Simulation summary

Formula, Symmetry, Functional, ρλ figure of merit for c-axis transport [10⁻¹⁶ Ω m²]
YAu2Mg2, I4/mmm, r2SCAN, 11.60